compound; space group; theory; Hill-averaged shear modulus G_H [GPa]; polycrystalline Young's modulus (Hill) [GPa]; maximum zone-centre vibrational frequency of the computational cell [cm⁻¹]; mixing energy relative to MgZn4Se3Te2 and MgZn4S3Te2 in the Cm structure [meV/atom]; ν_H; longitudinal acoustic velocity (polycrystalline average) [km/s]
Zn4MgSeS2Te2; Cm; SevenNet-0 (machine-learned potential); 16.59; 44.85; 292.1; -6.359; 0.351; 3.995